Calculated properties

We ran vdW-DF2 on CaMg3B16 (Pm) and found that its volume is 9.3 Å³ per atom.
We ran r2SCAN on ZrV3C4 (R-3m, No. 166) and found that its volume is 9.9 Å³ per atom.
We ran r2SCAN+D3(BJ)-ATM+SOC on CaMgAu5 (I-4m2, No. 119) and found that its volume is 19.0 Å³ per atom.
We ran PET-MAD-S 1.6+D3(BJ) (machine-learned potential) on Ca4SbTe2Br (Cccm, No. 66) and found that its volume is 31.1 Å³ per atom.